First-principles data

compound, symmetry, case, functional, remark, result
CdHg₄S₆Zn, "Cm, No. 8", -, PBEsol, -, lattice constant a 7.071 Å; lattice constant b 12.25 Å; lattice constant c 7.076 Å; density 6.738 g/cm³; mean distance to the nearest neighbour 2.444 Å; β of the conventional cell 109.4 °
CaLaO₆Ti₂, "Fm-3m, No. 225", -, MACE-MPA-0 (machine-learned potential), without LO-TO splitting, highest zone-center phonon 745 cm-1
SnCdSe2, -, sheet, PBE, -, formation energy -0.36 eV/atom
MgZnSn2O6, R3, at 2 GPa, PBEsol, without LO-TO splitting, highest zone-center phonon 621 cm-1
Se₄SnZr, "P-3m1, No. 164", using the ZrSnS₄ cell parameters, r2SCAN+D3(BJ), -, lowest optical phonon at the zone centre (negative if imaginary) 35.84 cm⁻¹
Fe₄HfTa, "P-3m1, No. 164", -, PBE, -, lattice constant a 4.865 Å; lattice constant c 7.948 Å
KPZn, "P6₃/mmc, No. 194", -, PET-OMat-S+D3(BJ) (machine-learned potential), -, lowest optical phonon at the zone centre (negative if imaginary) 61.93 cm⁻¹
TiSiO4, C2, "+1.5% biaxial strain in the (001) plane, other dimensions held", PBEsol, -, calculated smallest direct gap 3.749 eV
Ag₄NbSc₂Ti, "Pmm2, No. 25", -, PBEsol, -, density of states within about 0.2 eV of the Fermi level 1.072 states/eV per atom; spin polarisation near the Fermi level 21.25 %; largest spin moment on one atom 0.639 μB
CsCl-type InPd, -, under biaxial strain of +3% in the (001) plane, LAK, without LO-TO splitting, highest zone-center phonon 120 cm-1
MgO₂Zn, "R-3m, No. 166", under uniaxial strain of +3% in the [0001] direction, PBE, -, volume 10.1 Å³/atom
calcite (CCaO₃), -, -, PBEsol, -, hole mass (harmonic mean over directions) 2.460 m_e
InAlPAs, P3m1, -, PBE+D3, -, formation energy -0.37 eV/atom
Mo6IrPt, Pm-3, -, PBE, -, bulk modulus 274 GPa
CaO₆SnSrTi, "I-4, No. 82", "(100) in-plane biaxial strain of -1.5%, no out-of-plane cell relaxation", PBE, doubtful, hole mass (harmonic mean over directions) 2.161 m_e
cubic vacancy-ordered double perovskite I₆Rb₂Te, -, -, revPBE+D3(BJ), -, volume 43.3 Å³/atom